Q: What does HSE give for cubic Rb2LiIrO6 (Fm-3m)?
A: The calculated band gap is 1.22 eV.

Task: estimate the r²SCAN result for orthorhombic HfCrPt4 (Pmmm) (remark: not the ground state; doubtful; without LO-TO splitting).
Answer: top optical phonon 203 cm⁻¹

Measurements on Ta2O5 (phase not stated) find a refractive index of 2.28 (at 400 nm).
Task: estimate the HSE06+BSE result for Ta2O5 (Pmmn).
Answer: refractive index at 589 nm with excitons 2.266

Q: What does GGA-PBEsol give for tetragonal CaLuZn (I4mm) (using the CaLaZn cell parameters)?
A: The density of states within about 0.2 eV of the Fermi level is 0.904 states/eV per atom, the mean Fermi velocity is 3.126 10⁵ m/s, the Drude plasma energy (mean over directions) is 3.191 eV, the Drude plasma energy (in the basal plane) is 3.213 eV, the Drude plasma energy (along c) is 3.146 eV and the resistivity times mean free path, ρλ (mean over directions) is 18.53 10⁻¹⁶ Ω m².

Task: estimate the HSE result for monoclinic La6Ge2Se3S (C2).
Answer: density of states within about 0.4 eV of the Fermi level 0.284 states/eV per atom and energy of mixing from La3GeSe2 and La3GeS2 in the Immm structure 2.798 meV/atom

Task: estimate the SCAN+rVV10 result for cubic ordered Al0.75In0.25Sb (P-43m).
Answer: energy of formation -0.17 eV per atom

Q: What does r²SCAN give for trigonal ordered In0.25Ga0.75P (P3m1) (remark: doubtful)?
A: The static permittivity is 11.5.

Q: What does SevenNet-0 (machine-learned potential) give for tetragonal ScAgF4 (P4/mmm)?
A: The energy of formation is -2.86 eV per atom.